Computed values

Crystal, Case, Method, Remark, Local spin population from Voronoi analysis [electrons], s-projected spin magnetization within the atom's PAW sphere [electrons], p-projected spin magnetization within the atom's PAW sphere [electrons]
diamond cubic Si, "Moᵢ, charge +1, spin 1/2, about C3v symmetry, nucleus: Si with 4 Si at 2.36 to 2.37 Å, 5.93 Å from the atom with the most spin, mean of 3 alike", DFT-HSE06, sensitive to the k-mesh, 0.007, 0.001, 0.003